First-principles data

Compound & Symmetry & System & Functional & Remark & Surface energy [J/m2] \\
\hline
(203)-oriented Hf$_{2}$MgN$_{3}$ surface & Pnma, orthorhombic & - & DFT (r2SCAN) & - & 1.53 \\
(01$\bar{1}$8)-oriented Ti$_{2}$AgLaO$_{6}$ surface & R32, rhombohedral & - & DFT (r2SCAN) & - & 1.06 \\
(10$\bar{1}$0)-oriented SnGaLi surface & P6$_{3}$mc, hexagonal & - & DFT (r2SCAN) & perhaps lowered by a distortion & 0.63 \\
(410)-oriented PdRaSi surface & P2$_{1}$3, cubic & - & DFT (r2SCAN) & - & 0.86 \\
(310)-oriented Zr$_{3}$YON$_{3}$ surface & Pm$\bar{3}$m, cubic & - & DFT (r2SCAN) & - & 1.73 \\
(001)-oriented Cr$_{5}$B$_{3}$ surface & I4/mcm, tetragonal & spin-restricted & DFT (r2SCAN) & - & 3.61 \\
(10$\bar{1}$0)-oriented aluminium nitride surface & - & - & DFT (r2SCAN) & - & 2.42 \\
CuNiO2 & C2/m & (100) surface & DFT (r2SCAN) & - & 0.79 \\
(021)-oriented AlZr$_{3}$Ge$_{2}$Si$_{3}$ surface & Cmcm, orthorhombic & - & DFT (r2SCAN) & - & 1.49 \\
(211)-oriented L12 InZr$_{3}$ surface & - & - & DFT (r2SCAN) & - & 1.83 \\
(001)-oriented Ti$_{10}$O$_{19}$ surface & P$\bar{1}$, triclinic & - & DFT (r2SCAN) & - & 1.23 \\
(01$\bar{1}$2)-oriented lanthanum scandium oxide surface & R3c, rhombohedral & - & DFT (r2SCAN) & may be polar & 1.47 \\